DFT results

Q: What does LDA give for tetragonal TiSn₂ (space group I4/mcm) (on the lattice of MnSn2)?
A: The electronic DOS in a window of about ±0.2 eV centered on the Fermi energy is 0.830 states/eV per atom.

Task: estimate the PBEsol result for orthorhombic Si₃CGe₂ (space group Imm2) (+3% biaxial strain in the (001) plane).
Answer: electronic DOS in a window of about ±0.2 eV centered on the Fermi energy 0.078 states/eV per atom, total energy per atom referenced to zero strain 15.87 meV atom⁻¹ and average in-plane stress (tensile positive) 4.969 GPa

Task: estimate the PW91 result for orthorhombic Cd₃In (space group Immm) (+0.8% uniaxial strain along [100]).
Answer: electronic DOS in a window of about ±0.2 eV centered on the Fermi energy 0.327 states/eV per atom and Fermi velocity averaged over the Fermi surface 12.11 10⁵ m/s

Task: estimate the PBEsol result for cubic LiTaRu₂ (space group Fm3̄m).
Answer: electronic DOS in a window of about ±0.2 eV centered on the Fermi energy 0.820 states/eV per atom and Fermi velocity averaged over the Fermi surface 3.956 10⁵ m/s